PET-OMat-S (machine-learned potential) gives Zr2CoNi2PdGe3 in Amm2, No. 38 (remark: doubtful: the cell and its end members may not have kept one structure) an alloy formation enthalpy from the Amm2 parent compounds Zr2CoPd3Ge3 and Zr2CoNi3Ge3 of -5.953 meV/atom.
PET-OMAD-S (machine-learned potential) predicts that the (010) surface of ordered Sc0.6Ga0.4N in Immm, No. 71 (8.9 Å film) has a surface energy σ of 1.02 J/m^2.
r2SCAN gives ordered Zr0.8Ti0.2N in I4/m, No. 87 an average DOS within approximately ±0.4 eV of the Fermi level of 0.374 states/eV per atom.
r2SCAN+SOC gives a neutral Y vacancy in LaY2In6 in P6/mmm (27-atom cell) an average DOS within approximately ±0.4 eV of the Fermi level of 0.526 states/eV per atom.
optPBE-vdW predicts that Ti substituting for Zr in Sc2ZrAl6 in P6/mmm (1 in 6) has an average DOS within approximately ±0.4 eV of the Fermi level of 0.407 states/eV per atom.
optPBE-vdW predicts that the neutral As vacancy (V_As) (site 3 of 3) in Al6PAs5 in C2, No. 5 (48-atom cell, from the pure elements) has a formation energy of 3.97 eV.
HSE06 predicts that a (11-20)-cut slab of W2Al (about 13 Å thick ({110} on the underlying cubic axes), with Pt for the outermost Al) has a calculated bandgap energy of 0.00 eV.
HSE06 predicts that Mg5STe3Se in Cm, No. 8 has a D_calc of 3.453 g cm⁻³, a mean NN distance of 2.599 Å, a length of lattice vector a of 22.78 Å, a lattice parameter b of 4.376 Å, a c lattice constant of 6.167 Å and a ∠(a, c) of the conventional cell of 105.7 degrees.